Simulation summary

At the DFT (LDA) level, hP16-WB3 shows a density of electronic states g(E) within roughly 0.4 eV on either side of the Fermi level of 0.090 states/eV per atom.
At the HSE03 level, a nickel atom occupying a cobalt lattice site in SrY3Co intermetallic (R-3m) (1 in every 7 substituted) shows a density of electronic states g(E) within roughly 0.4 eV on either side of the Fermi level of 1.113 states/eV per atom.
According to r2SCAN+rVV10, a (110) slab of SrSc4Ni5 intermetallic (P4/mmm) (6.8 Å thick layer) has a workfunction of 3.26 eV.
According to DFT (r2SCAN), Sn substituting for Te in zinc-blende CdTe (F-43m) (1 in 16) has a net spin magnetisation per cell of 2.001 Bohr magnetons and a highest spin magnetic moment among all atomic sites of 0.460 Bohr magnetons.
At the BEEF-vdW level, a (010) slab of barium lanthanum oxide (Ba3LaO4) (C2/m) (3.8 Å thick layer) shows a workfunction of 2.38 eV.
According to r2SCAN+D3(BJ), RbLiTe (P4/nmm) has a theoretical band-gap energy of 2.97 eV.
According to DFT-PBEsol, a (100)-oriented slab of V4Rh5 intermetallic (~8 Å thick ({110} of the parent cubic lattice), outermost Rh replaced by Ir) has a density of electronic states g(E) within roughly 0.2 eV on either side of the Fermi level of 1.077 states/eV per atom.
According to DFT (LDA), Cs2K2Mg4Sb3As (I4mm) (remark: doubtful: it includes the strain energy of another functional's geometry) has a heat of formation of -0.69 eV atom⁻¹.
At the DFT (r2SCAN) level, Sb substituting for As in CaRu2As2 (I4/mmm) (1 in 10) shows a cell parameter a of 4.207 Å, a c-axis lattice parameter of 10.46 Å, an average of the 5 shortest interatomic distances from the doping site of 2.607 Å and a relative change in volume per atom of 1.986 %.
According to hybrid DFT (HSE06), the In2HfCl2Br4(001) surface (C2/m) (17.9 Å thick layer) has a surface energy γ of 0.03 J m-2.
According to PET-OMat-S (machine-learned potential), Ti4VFe5 intermetallic (P4/mmm) has a frequency of the lowest Γ-point optical mode (negative values denote imaginary frequencies) of 74.08 1/cm.
According to DFT (r2SCAN), a germanium atom occupying a carbon lattice site in alpha-Ti3C2Si (1 in every 16 substituted) has a cell parameter a of 3.101 Å, a c-axis lattice parameter of 17.75 Å, an average of the 6 shortest interatomic distances from the doping site of 2.333 Å and a relative change in volume per atom of 2.591 %.